First-principles data

vdW-DF-cx run on Sr2Zn4InAl3 (C222), point defect Li(Zn) (site 2 of 3), site fraction 1/12 (remark: doubtful: it includes the strain energy of another functional's geometry) finished: substitution energy = 0.51 eV
r2SCAN meta-GGA run on Cu2Sb-type MnAlGe (P4/nmm), point defect Fe(Ge), site fraction 1/8 (remark: doubtful) finished: substitution energy = 1.21 eV
SevenNet-0+D3(BJ) (machine-learned potential) run on chalcopyrite ZnGeP2 (I-42d), point defect Sn(Ge), site fraction 1/16 finished: substitution energy = 0.16 eV
r2SCAN+D3(BJ) run on Si2GeSn (Ama2), C substituting for Ge, 1 in 8 finished: substitution energy = 1.96 eV
DFT (PBEsol) run on Zr4RhGe (I422), point defect Nb(Zr), site fraction 1/16 finished: substitution energy = 0.56 eV
DFT-LDA run on P2WO8 (C2/m), Si substituting for P (site 2 of 2), 1 in 8 (remark: doubtful: it includes the strain energy of another functional's geometry) finished: substitution energy = 0.21 eV
DFT-LDA run on Ca2CuO3 (Immm), point defect Mg(Cu), site fraction 1/5 (remark: doubtful: it includes the strain energy of another functional's geometry) finished: substitution energy = -2.28 eV
r2SCAN meta-GGA run on Sr3MnN3 (P63/m), B substituting for N, 1 in 12 finished: substitution energy = 3.03 eV
PET-OMAD-S (machine-learned potential) run on BaAu3Ga2 (P6/mmm), Hg substituting for Au, 1 in 18 finished: substitution energy = 0.38 eV
HSE06 hybrid DFT run on fcc VH2, point defect Mo(V), site fraction 1/16 (remark: doubtful: it includes the strain energy of another functional's geometry) finished: substitution energy = 1.03 eV
r2SCAN meta-GGA run on BeCd4Te5 (I-4), Zn substituting for Cd, 1 in 12 finished: substitution energy = 0.05 eV
DFT (PBEsol) run on Ag5Bi2O6 (P-31m), Cu substituting for Ag (3-fold site), 1 in 15 (remark: doubtful) finished: substitution energy = -0.27 eV
DFT (PBEsol) run on Hf3N2O3 (Cm), point defect P(N) (site 1 of 4), site fraction 1/8 (remark: doubtful: two programs disagree under PBEsol) finished: substitution energy = 3.88 eV
DFT-LDA run on La2O3 (R-3), Y substituting for La (site 2 of 3), 1 in 12 (remark: doubtful: it includes the strain energy of another functional's geometry) finished: substitution energy = -0.50 eV
DFT (PBEsol) run on ZrAg5 (C2/m), point defect Cu(Ag) (next to 12 Ag), site fraction 1/30 finished: substitution energy = 0.38 eV
DFT (PBEsol) run on Nb (Im-3m), Zn substituting for Nb, 1 in 32 finished: substitution energy = 0.05 eV